compound & symmetry & system & functional & remark & result \\
\hline
tetragonal yttrium orthoniobate & - & (112) surface, O termination above 2 O & r2SCAN & - & position of filled surface states above the valence band edge 0.31 eV; mean tensile surface stress (τ$_{11}$ + τ$_{22}$)/2 1.2 N/m \\
monoclinic dibarium magnesium disilicate (Ba$_2$MgSi$_2$O$_7$) & C2/c, No. 15 & (010) surface, 2 Ba termination above 2 O & r2SCAN & - & position of filled surface states above the valence band edge 0.20 eV; mean tensile surface stress (τ$_{11}$ + τ$_{22}$)/2 0.0 N/m \\
Ba3Y4O9 & R32 & (10-11) surface, ending in O over O and Ba & r2SCAN & - & position of filled surface states above the valence band edge 0.18 eV; unoccupied surface-state position below the conduction band edge 0.51 eV; mean tensile surface stress (τ$_{11}$ + τ$_{22}$)/2 0.6 N/m \\
orthorhombic thallic fluoride (TlF$_3$) & Pnma, No. 62 & (031) surface, 0.5 F (out of 2 F) termination above half a plane of F, 0.5 F (out of 2 F), half a plane of Tl, half a plane of Tl, 1.5 F (out of 2 F), half a plane of F, F, 1.5 F (out of 2 F) and Tl & r2SCAN & - & position of filled surface states above the valence band edge 0.65 eV; mean tensile surface stress (τ$_{11}$ + τ$_{22}$)/2 0.3 N/m \\
trigonal Cu$_2$CaS$_2$ & P-3m1, No. 164 & (10-12) surface, S termination above Cu & r2SCAN & - & position of filled surface states above the valence band edge 0.16 eV; mean tensile surface stress (τ$_{11}$ + τ$_{22}$)/2 0.3 N/m \\
trirutile WCr$_2$O$_6$ & - & (110) surface, 3 O termination above Cr$_4$W$_2$O$_6$ & r2SCAN+U & - & position of filled surface states above the valence band edge 1.13 eV; unoccupied surface-state position below the conduction band edge 0.17 eV; mean tensile surface stress (τ$_{11}$ + τ$_{22}$)/2 0.6 N/m \\
triclinic CuBaP$_2$O$_7$ & P-1, No. 2 & (01-1) surface, O termination above O, Ba and CuPO$_2$ & r2SCAN & - & position of filled surface states above the valence band edge 0.57 eV; mean tensile surface stress (τ$_{11}$ + τ$_{22}$)/2 0.3 N/m \\
monoclinic CsSiP$_2$O$_7$F & P2$_1$, No. 4 & (100) surface, O termination above F, O and Si & r2SCAN & - & position of filled surface states above the valence band edge 1.51 eV; mean tensile surface stress (τ$_{11}$ + τ$_{22}$)/2 -0.3 N/m \\
monoclinic bismuth scandium oxide (BiScO$_3$) & C2/c, No. 15 & (110) surface, half a plane of Sc termination above O & r2SCAN & - & position of filled surface states above the valence band edge 0.16 eV; mean tensile surface stress (τ$_{11}$ + τ$_{22}$)/2 -0.3 N/m \\
Sr2DyRuO6 & P21/c & (10-1) surface, ending in O over O and O & r2SCAN & 4f levels left out & position of filled surface states above the valence band edge 0.17 eV; mean tensile surface stress (τ$_{11}$ + τ$_{22}$)/2 0.7 N/m \\
beta-lithium hexafluorotitanate(III) & - & (010) surface, 3 Li termination above Li$_6$F$_{12}$ & r2SCAN+U & - & position of filled surface states above the valence band edge 0.11 eV; unoccupied surface-state position below the conduction band edge 0.23 eV; mean tensile surface stress (τ$_{11}$ + τ$_{22}$)/2 -0.2 N/m \\
rhombohedral BaLi$_3$NaB$_6$O$_{12}$ & R-3, No. 148 & (01-12) surface, O termination above B & r2SCAN & - & position of filled surface states above the valence band edge 0.92 eV; unoccupied surface-state position below the conduction band edge 0.76 eV; mean tensile surface stress (τ$_{11}$ + τ$_{22}$)/2 -0.1 N/m \\
monoclinic C$_5$H$_4$N$_2$O$_5$Pb & P2$_1$/c, No. 14 & (001) surface, H (out of CHON) termination above CON (out of CHON), C$_3$O, CO$_2$N, H, PbH$_2$O, PbH$_2$O, H, CO$_2$N, C$_3$O, CHON, CHON and C$_3$O & r2SCAN+rVV10 & - & position of filled surface states above the valence band edge 0.13 eV; mean tensile surface stress (τ$_{11}$ + τ$_{22}$)/2 0.4 N/m \\
monoclinic OsPr$_2$NaO$_6$ & P2$_1$/c, No. 14 & (010) surface, O termination above O and Pr & r2SCAN & 4f levels left out & position of filled surface states above the valence band edge 0.27 eV; mean tensile surface stress (τ$_{11}$ + τ$_{22}$)/2 0.0 N/m \\
monoclinic Pd$_2$MnZn$_2$O$_8$ & C2/m, No. 12 & (31-1) surface, O termination above O and PdO & r2SCAN & - & position of filled surface states above the valence band edge 0.38 eV; unoccupied surface-state position below the conduction band edge 0.33 eV; mean tensile surface stress (τ$_{11}$ + τ$_{22}$)/2 1.0 N/m \\
cubic strontium iron niobate (Sr$_2$FeNbO$_6$) & Fm-3m, No. 225 & (110) surface, half a plane of O termination above Sr$_2$FeNbO$_2$ & r2SCAN+U & - & position of filled surface states above the valence band edge 0.52 eV; mean tensile surface stress (τ$_{11}$ + τ$_{22}$)/2 0.2 N/m \\
orthorhombic cesium tetrafluoroantimonate (CsSbF$_4$) & Pbam, No. 55 & (201) surface, half a plane of F termination above F & r2SCAN & - & position of filled surface states above the valence band edge 0.14 eV; unoccupied surface-state position below the conduction band edge 0.58 eV; mean tensile surface stress (τ$_{11}$ + τ$_{22}$)/2 0.1 N/m \\
orthorhombic TiSrSi$_2$O$_7$ & Cmcm, No. 63 & (010) surface, Sr termination above 4 O & r2SCAN & - & position of filled surface states above the valence band edge 0.25 eV; mean tensile surface stress (τ$_{11}$ + τ$_{22}$)/2 -0.9 N/m \\
orthorhombic dirubidium trisulfide (Rb$_2$S$_3$) & Cmc2$_1$, No. 36 & (010) surface, S termination above 2 S & r2SCAN+rVV10 & - & position of filled surface states above the valence band edge 0.55 eV; mean tensile surface stress (τ$_{11}$ + τ$_{22}$)/2 0.0 N/m \\
columbite-type MgV2O6 & Pbcn & (110) surface, ending in O over O and V & r2SCAN & - & position of filled surface states above the valence band edge 0.67 eV; mean tensile surface stress (τ$_{11}$ + τ$_{22}$)/2 -0.1 N/m \\
chalcopyrite magnesium silicon diphosphide & - & (001) surface, half a plane of P termination above MgSi & r2SCAN & - & position of filled surface states above the valence band edge 0.98 eV; unoccupied surface-state position below the conduction band edge 0.39 eV; mean tensile surface stress (τ$_{11}$ + τ$_{22}$)/2 1.3 N/m \\
rhombohedral TlBe$_2$BO$_3$F$_2$ & R32, No. 155 & (01-12) surface, F termination above Be & r2SCAN & - & position of filled surface states above the valence band edge 0.22 eV; mean tensile surface stress (τ$_{11}$ + τ$_{22}$)/2 -0.4 N/m \\
vacancy-ordered double perovskite caesium hexachloroplatinate & - & (1 1 0) surface, terminated by 2 Cl over Cs2PtCl2 & r2SCAN+rVV10 & - & position of filled surface states above the valence band edge 0.23 eV; mean tensile surface stress (τ$_{11}$ + τ$_{22}$)/2 0.0 N/m \\
orthorhombic WScO$_4$ & Cmmm, No. 65 & (131) surface, O termination above O and ScW & r2SCAN+U & - & position of filled surface states above the valence band edge 0.34 eV; mean tensile surface stress (τ$_{11}$ + τ$_{22}$)/2 0.8 N/m \\
monoclinic AuNaS$_4$O$_{14}$ & P2$_1$/c, No. 14 & (001) surface, O termination above O, S, O, O and O & r2SCAN & - & position of filled surface states above the valence band edge 0.52 eV; mean tensile surface stress (τ$_{11}$ + τ$_{22}$)/2 0.3 N/m \\
NaBS2 & R-3c & (10-11) surface, ending in S over BS & r2SCAN & - & position of filled surface states above the valence band edge 0.25 eV; mean tensile surface stress (τ$_{11}$ + τ$_{22}$)/2 -0.1 N/m \\
orthorhombic YFeO3 & Pnma & (121) surface, ending in O over 2 O, O and O & r2SCAN+U & - & position of filled surface states above the valence band edge 0.51 eV; mean tensile surface stress (τ$_{11}$ + τ$_{22}$)/2 1.5 N/m \\
MgIrF6 & R-3 & (10-11) surface, ending in half a plane of Mg over F & r2SCAN & - & position of filled surface states above the valence band edge 0.33 eV; mean tensile surface stress (τ$_{11}$ + τ$_{22}$)/2 -0.9 N/m \\
monoclinic tellurium pentoxide (Te$_2$O$_5$) & P2$_1$, No. 4 & (102) surface, TeO termination above 3 O & r2SCAN & - & position of filled surface states above the valence band edge 0.72 eV; mean tensile surface stress (τ$_{11}$ + τ$_{22}$)/2 0.5 N/m \\
θ-aluminum(III) oxide & C2/m, No. 12 & (001) surface, O termination above Al & r2SCAN & - & position of filled surface states above the valence band edge 1.53 eV; unoccupied surface-state position below the conduction band edge 0.32 eV; mean tensile surface stress (τ$_{11}$ + τ$_{22}$)/2 -1.0 N/m \\
tetragonal Ba$_4$P$_2$O & I4/mmm, No. 139 & (001) surface, Ba termination above P & r2SCAN+rVV10 & - & position of filled surface states above the valence band edge 0.42 eV; mean tensile surface stress (τ$_{11}$ + τ$_{22}$)/2 1.5 N/m \\
β-calcium pentafluoroaluminate & - & (011) surface, half a plane of F termination above F & r2SCAN & - & position of filled surface states above the valence band edge 0.75 eV; unoccupied surface-state position below the conduction band edge 0.35 eV; mean tensile surface stress (τ$_{11}$ + τ$_{22}$)/2 1.0 N/m \\